First-principles data

| formula | symmetry | system | functional | remark | density of states within about 0.2 eV of the Fermi level [states/eV per atom] | mean Fermi velocity [10⁵ m/s] | spin polarisation near the Fermi level [%] | energy relative to the unstrained cell [meV/atom] | mean in-plane stress, positive in tension [GPa] |
|---|---|---|---|---|---|---|---|---|---|
| VPd3 | Pm-3m | +0.5% biaxial strain in the (001) plane | r2SCAN | doubtful: the run may have ended in a false, metastable or unconverged electronic or spin state | 1.209 | 2.294 | 79.13 | 0.632 | 1.500 |